{"formula": "N₂ adsorbed on silicon (100)-(2×1) terminated with one Cl per dimer atom", "case": "molecular adsorption, coverage 0.85 nm⁻²", "xc": "r²SCAN+rVV10", "shortest nonbonded distance from adsorbate N to surface Cl [Å]": 3.50, "largest change in N-N bond length on adsorption [Å]": 0.001}